First-principles data

orthorhombic WRu2Ir (Amm2) by r²SCAN -> states at the Fermi level per eV per atom of its element (W 5d) 0.31, states at the Fermi level per eV per atom of its element (Ru 4d) 0.75, states at the Fermi level per eV per atom of its element (Ir 5d) 0.43
monoclinic AgMgCl4 (P2_1/c) by r2SCAN+rVV10 -> hole density of states mass 5.4 m_e, effective density of valence states at 300 K 3.2e+20 per cm³, distance to the next valence band of its spin 0.00 eV
Ag2AuGaF6 (C2/m) by r²SCAN -> elastic constant (C44) 15.4 GPa, elastic constant (C55) 29.1 GPa, elastic constant (C66) 11.3 GPa, elastic constant (C15) 37.8 GPa, elastic constant (C25) 0.8 GPa, elastic constant (C35) 8.1 GPa
tetragonal SrLaMg (I4mm) by r²SCAN -> volume 39 Å³/atom
monoclinic Na3PuBr7 (Cm) by r2SCAN+rVV10 shifted to the HSE06 gap -> refractive index at 589 nm (at 32° from a) 1.87, refractive index at 589 nm (at 48° from c) 2.05, refractive index at 589 nm (along b) 2.09
NaAt·2H2O (P-1) by r2SCAN+rVV10 -> electron effective mass 0.34 m_e
orthorhombic NbW5 (Cmmm) by r²SCAN -> nearest neighbours (W–W) 2.73 Å, nearest neighbours (Nb–W) 2.76 Å
tetragonal MgHf3Ru2 (P4/mmm) by r²SCAN -> electrons per atom (filled shells, Hf 5d) 3.1, band centre from the Fermi level (filled shells, Hf 5d) -2.45 eV, electrons per atom (filled shells, Ru 4d) 7.4, band centre from the Fermi level (filled shells, Ru 4d) -2.88 eV